crystal & symmetry & system & functional & remark & result \\
\hline
an isolated pair of neutral Fe and Cu atoms & - & lowest electronic state found, spin-unrestricted & scalar-relativistic MP2 & unlike r2SCAN's & 2M_S at R = 0.5 Å 3; 2M_S at R = 1.1 Å 1; 2M_S at R = 1.3 Å 3; 2M_S at R = 1.6 Å 3; 2M_S at R = 1.8 Å 3; 2M_S at R = 2 Å 3 \\
clean CoSi$_{2}$(111) surface with Si–Co–Si trilayer termination & - & S atom (in SH; bonded to H, and to Si and Co of the surface) of reacted H2S (split into SH (on Co and Si) and H (on Co)), coverage 0.91 per nm² & r2SCAN+rVV10 & other products may be lower & r(S-H) 1.36 angstrom; adsorbate–surface S–Si bond length 2.21 angstrom; adsorbate–surface S–Co bond length 2.31 angstrom; height above the topmost non-hydrogen atom of the adsorbate-free surface 1.7 angstrom \\
HCl-induced Sn–O bond scission in Sn(OH)$_{3}$-OSi(OH)$_{3}$ (a cluster representing tin silicate) in water & - & 3 further explicit waters, etchant at 1 mol/L, its parts already together, a path on which the metal first binds the new group & ωB97M-V/SMD//B3LYP-D4 & this method missed its lab check; the metal has fewer neighbors than in many solids, so may react far more easily than its film; the metal may hold too few waters; ωB97M-V's barriers on metals are below measured ones; forms with a further bridge, which can be much lower, were left out & ΔE‡_elec(gas) contribution to ΔG‡ (25 °C) 29.0 kJ mol⁻¹; continuum solvation term of the activation Gibbs energy ΔG‡ at 25 °C 14.8 kJ mol⁻¹; zero-point vibrational energy (ZPVE) contribution to the Gibbs energy of activation at 25 °C 1.9 kJ mol⁻¹; thermal enthalpy contribution to the Gibbs free energy of activation at 25 °C -4.8 kJ mol⁻¹; entropic component of the activation free energy (−TΔS, 25 °C) 10.7 kJ mol⁻¹ \\
Si(111), with one H on each top Si atom & - & etch step (*Si)3SiH + Cl2(g) → (*Si)3SiCl + HCl(g) (Cl2 replacing H), 1.15 nm² cell & RPBE//r2SCAN+rVV10 & not checked against measurements & adsorption energy of the unreacted molecule (negative = exothermic) 0.15 eV; net reaction energy including product desorption, relative to the separated reactants -2.46 eV; reaction energy with products still adsorbed, relative to the separated reactants -2.41 eV; E$_{des}$(product) -0.05 eV \\
monoclinic Hf$_{0.5}$Zr$_{0.5}$O$_{2}$ (P21/c) alloyed with In and Nb at 12.5% and 12.5% of the metal sites, respectively & - & stress-free, one quasi-random Hf12Zr12In4Nb4O64 cell & LDA & not checked against measurements & energy above the polar orthorhombic phase (Pca2_1) -32.0 meV per formula unit \\
ZnGaInO$_{4}$ & P2/m & F atom occupying an O lattice site adjacent to an interstitial F atom (F$_{O}$–F$_{i}$), Ga and Zn ordered in rows, charge 0, on the O site with 2 Ga at 1.89 to 1.90 Å and 2 Zn at 1.99 to 2.34 Å & r2SCAN & such values missed their lab check & oxygen 1s initial-state core-level shift (CLS) in binding energy with respect to the pristine crystal, for the one atom with the lower value among 2 inequivalent types 3.3 Å from the center of the defect -0.35 eV; initial-state O 1s core-level binding energy shift relative to the pristine crystal for an atom 3.3 Å from the defect center (higher value of 2 inequivalent site types at that distance) 0.08 eV; O 1s initial-state CLS (binding-energy scale, perfect-crystal reference) of one atom at a distance of 3.8 Å from the defect centre 0.12 eV; O 1s initial-state CLS (binding-energy scale, perfect-crystal reference) of one atom at a distance of 4.0 Å from the defect centre 0.24 eV; O 1s initial-state CLS (binding-energy scale, perfect-crystal reference) of one atom at a distance of 5.0 Å from the defect centre -0.33 eV; O 1s initial-state CLS (binding-energy scale, perfect-crystal reference) of one atom at a distance of 5.4 Å from the defect centre -0.37 eV \\
polar orthorhombic (Pca21) Hf$_{0.5}$Zr$_{0.5}$O$_{2}$ with Sr on 3.12% of the cation sites and compensating vacancies on 1.56% of the O sites & - & (001) film at -2% biaxial strain, one quasi-random Zr16Hf15SrO63 cell, single domain, axis 1 the long one and 3 along the polarization as counted from fluorite & r2SCAN+rVV10 & not checked against measurements & elastic stiffness constant C$_{44}$ 93 GPa; elastic stiffness constant C$_{55}$ 96 GPa; elastic stiffness constant C$_{66}$ 136 GPa \\
Σ11 (332)[1-10] symmetric tilt grain boundary in L12 Al3Sc & - & - & RPBE & not checked against measurements; a lower structure may exist; may depend on the cell's size & excess energy of the grain boundary per unit area 0.764 J m-2 \\
uncharged aqueous species [Al(C$_{6}$H$_{6}$NO$_{6}$)(H$_{2}$O)$_{2}$] & - & octahedral, singlet, ligand bound by 1 amine N and 3 carboxyl O; ligand, in any protonation state: nitrilotriacetate & B3LYP-D4/C-PCM with no outer waters & - & max. harmonic vib. freq. 3813 cm-1 \\
W & Im$\bar{3}$m & in tension along [110], other stresses relaxed & r2SCAN & past the first instability in r2SCAN & frequency of the softest non-translational phonon mode in a small supercell under 22.5% tensile strain (negative values denote imaginary modes) -1.53 THz \\
C & Fd$\bar{3}$m & substitutional Si atom (Si$_{C}$), neutral, 1e20 defects/cm³ & r2SCAN + T-matrix and Boltzmann transport & this method missed its lab check & lattice thermal conductivity suppression (1 − κ$_{L}$/κ$_{L}$,0) at 300 K 60 %; defect-induced thermal resistivity at 300 K 0.65 m K/kW \\
an O vacancy holding one H in amorphous In-Ga-Zn oxide (In:Ga:Zn = 4:1:1) & - & mean over sites & HSE06 (relaxed in HSE06) & a learned potential made the glass; not checked against measurements; in r2SCAN it would probably ionise first at some sites & lowest single-hop barrier from metal-bound H to hydroxyl, charge state +1 1.22 eV; lowest E$_{m}$ for one H jump from metal to metal, charge +1 1.58 eV \\
amorphous HfO$_{2}$ with 6.7 OH per 100 Å² of surface & - & reaction O-[C6H11]* + Hf(NMe2)4 → O-Hf(NMe2)3* + [C6H11]NMe2 (Hf(NMe2)4 = tetrakis(dimethylamido)hafnium) at a full inhibitor layer of 3-hexyne (bound by hexyne + H* → C6H11*; 2.5 per nm²), 1.19 nm² cell, gas at 10 Pa & transition-state theory on rev-vdW-DF2//r2SCAN+rVV10 & not checked against measurements; an unconfirmed saddle; one patch of a glass that a learned potential made; with estimated vibrations & Arrhenius E$_{a}$ of the reaction from the adsorbed state at 250 °C 1.54 eV; lg(k/s⁻¹) for the reaction starting from the adsorbed state, 250 °C -5.8; log10(k$_{rev}$/s⁻¹) at 250 °C 0.5; log10 of the reaction probability per surface collision at 250 °C -19.6 \\
Ni$_{2}$Si & Pnma & Ni randomly substituted for Si, 6.2 per 100 lattice sites, or 19% of the Si sites & PBEsol & - & typical spacing from one silicon atom to the closest other silicon atom 3.01 angstrom; typical d$_{NN}$(Si→Ni) 2.29 angstrom; typical spacing from one nickel atom to the closest other nickel atom 2.41 angstrom \\
Br_ad on free-standing ML 2H-WS$_{2}$ & - & - & r2SCAN+rVV10 & not checked against measurements & formation energy for q = 0 with μ_Br = E(bulk Br) 0.79 eV \\
Sc-doped tetragonal (P42/nmc) Hf$_{0.5}$Zr$_{0.5}$O$_{2}$ with Sc on 6.25% of cation sites and compensating vacancies on 1.56% of O sites & - & clamped to the polar phase's (001) plane at -1% biaxial strain, in its own lowest orientation, one quasi-random Hf15Zr15Sc2O63 cell & PBEsol & the same calculation in r2SCAN+rVV10 missed its lab check & average low-frequency dielectric constant at constant strain 51.9; static permittivity normal to the film at fixed strain, with its fourfold axis in the film's plane 69.8; ε$_{min}$^S (static, smallest principal value) 20.1; intermediate principal static κ at fixed strain 63.3; highest principal static k value at fixed strain 72.3 \\
GaSb & F$\bar{4}$3m & Ti substituting for Ga at the (111) coherent twin boundary, a rotation twin, charge +1 & PBEsol on r2SCAN geometries & not checked against measurements & dopant segregation energy at the site closest to the fault plane, taken from the side of the polar fault with the lower dopant energy, negative values meaning segregation is favored -0.094 eV \\
adsorbate-free Si$_{0.5}$Ge$_{0.5}$(100) with p(2×2) dimer buckling & - & reaction SiHCl3 → SiHCl2* + Cl*, 1.22 nm² cell & HSE06-D3(BJ)//r2SCAN+rVV10 & not checked against measurements; one random arrangement of the alloy & energy change of reaction from isolated reactants to adsorbed products -2.32 eV \\
gas-phase dissociative electron attachment e⁻ + W(O)Me → WMe + O⁻ & - & - & ωB97M-V//ωB97X-D3(BJ) & not checked against measurements & thermochemical onset at 0 K 5.80 eV \\
gaseous C6H5NHSiH2OSiH2OSiH2OSiH2OH & - & - & ωB97X-D3(BJ) & - & μ 2.01 D \\
a free-standing (011) film of 8 cation layers cut from polar orthorhombic (Pca21) Hf0.5Zr0.5O2 & - & polar axis c, Hf and Zr in alternate planes, at +1.5% biaxial strain, with 1 × (OH⁻ added on the positive face and H⁺ added on the negative face) per 39 Å² cell & r2SCAN+rVV10 & not checked against measurements & average net cation charge from Bader analysis in cation layer 7, counted from the face with positive bound charge 2.68 e; average net cation charge from Bader analysis in cation layer 8, counted from the face with positive bound charge 2.61 e \\
the Si adatom on Si/Ta-terminated CuAl2-type Ta2Si(110) & - & ideal cut, lowest-energy termination & r2SCAN & not checked against measurements; this ideal face wouldn't be stable in equilibrium & Vineyard pre-exponential factor of the jump rate along [001] 4.8 THz; magnitude of the imaginary frequency at the saddle point, along [001] 3.2 THz \\
gaseous BCl2(acac) & - & name: (acetylacetonato)dichloroborane & ωB97M-V//ωB97X-D3(BJ) & - & C 2p contribution to the hole orbital after ionisation without geometry relaxation 55 %; O 2p contribution to the hole orbital after ionisation without geometry relaxation 32 %; Cl 3p contribution to the hole orbital after ionisation without geometry relaxation 9 %; root-mean-square radius of the orbital emptied on vertical ionisation 1.9 angstrom \\
Lu-doped wurtzite GaN with Lu on 8.33% of cation sites & - & (0001) film at +3% biaxial strain, one quasi-random Ga44Lu4N48 cell, uniform polarization reversal through the layered hexagonal structure & HSE06 on r2SCAN+rVV10 geometries & - & calculated bandgap energy (at the transition state) 2.69 eV \\
gaseous CHF2CF2CH2F & - & name: 1,1,2,2,3-pentafluoropropane & ωB97M-V//ωB97X-D3(BJ) & - & energy of the relaxed cation relative to the cation at the neutral geometry -1.06 eV \\
β-Si$_{3}$N$_{4}$ & P6$_{3}$/m & Si-site vacancy (V$_{Si}$), net spin 1 μB at charge -1 and 0 μB at charge -2 & r2SCAN & - & mass-weighted structural difference ΔQ = (Σ m$_{i}$ ΔR_i²)^½ between charge states -1 and -2 1.34 amu^½ Å; largest atomic displacement between the -1 and -2 charge states 0.23 angstrom \\
process ReI$_{4}$(g) + e⁻ → ReI$_{3}$(g) + I⁺(g) + 2e⁻ & - & - & r2SCAN-D4//ωB97X-D3(BJ) & not checked against measurements; includes a large, rough spin-orbit shift & thermochemical onset at 0 K 12.72 eV \\
N-substituted t-phase Hf$_{0.5}$Zr$_{0.5}$O$_{2}$ (space group P42/nmc), 3.12% of anion sites N, 1.56% of O sites vacant for charge compensation & - & stress-free, one quasi-random Hf16Zr16O61N2 cell & r2SCAN+rVV10 & - & cell volume normalised by the number of cation sites 33.24 Å3 \\
wurtzite GaN & - & N-site vacancy (V$_{N}$), charge 0, spin 1/2, about Cs symmetry, nucleus: Ga with 3 N at 1.94 to 2.00 Å, 2.96 Å from the atom with the most spin & DD-PBE0 on HSE06 geometries & the isotropic part lacks core polarization & Fermi contact term for ⁶⁹Ga 661 MHz; Ga-69 dipolar hyperfine constant A$_{dip}$ (A∥ = A$_{iso}$ + 2A_dip) 28.0 MHz \\
Ge–Ge oxidation in GeH$_{2}$(GeH$_{3}$)–GeH$_{3}$ (Ge cluster model) by HO$_{2}$⁻(aq) & - & 3 further explicit waters, etchant at 1 mol/L, one-step oxidation & DLPNO-CCSD(T)/CBS//B3LYP-D4 plus ωB97M-V/SMD solvation & this method missed its lab check & G(reactant complex) − G(separated reactants) at 25 °C 18.9 kJ mol⁻¹; Gibbs energy of the transition state relative to the separated reactants (2 Ge-O bonds form, Ge-Ge breaks, O-O breaks and H transfer, 25 °C) 114.1 kJ/mol; relative Gibbs energy of the post-reaction complex (25 °C, separated reactants as zero) -323.2 kJ mol⁻¹ \\
bare Ru(0001) & - & 1,2,4-triazole adsorbed, 1.01 nm² cell & optB88-vdW//r2SCAN+rVV10 & not checked against measurements & ΔE$_{ads}$ for the molecularly adsorbed state (negative = stable) -1.17 eV \\
amorphous Al$_{2}$O$_{3}$ with 7.2 OH per 100 Å² of surface & - & GeCl4 adsorbed, 1.11 nm² cell & HSE06-D3(BJ)//r2SCAN+rVV10 & not checked against measurements; includes a surface proton's move; one patch of a glass that a learned potential made; the slab has a lower form & ΔE$_{ads}$ for the molecularly adsorbed state (negative = stable) -1.02 eV \\